Calculations on WSSe (space group P-6m2) (+1% biaxial strain in the (0001) plane) with r2SCAN+D3(BJ) yield a directionally averaged hole effective mass (harmonic mean) of 0.673 m_e, an E(ε) − E(0) of 3.157 meV atom⁻¹ and an avg. in-plane stress (+ = tension) of 2.670 GPa.
With rVV10, we obtain for bcc argon (remark: doubtful) a directionally averaged hole effective mass (harmonic mean) of 2.333 m_e.